Computed values

vacant Si site near the SiO2/Si(001) interface (structural model 3), 8.8 Å into the Si from interface 2, at a site bonded to 4 Si by DFT-r2SCAN (remark: one site in one model; the defect moves or rebonds away from this site; the same calculation in HSE06 missed its lab check) => defect level (0/-1) above E_V of silicon 0.46 eV
an O vacancy near the interface of HfO2/SiO2 on Si(001), 1.3 Å into the amorphous SiO2 from interface 4, the lower (001) face of Si against SiO2, at a site bonded to 2 Si by DFT-HSE06 (remark: one site in one model; a metastable level; this method missed its lab check) => defect level (+2/+1) above E_V of silicon 0.20 eV, (+2/+1) charge transition level below the CBM of Si 0.93 eV, defect level (+2/+1) above E_V of a-HfO2 3.41 eV, trap level (+2/+1) below E_C of a-HfO2 2.14 eV, defect level (+2/+1) above E_V of a-SiO2 3.99 eV, trap level (+2/+1) below E_C of a-SiO2 3.48 eV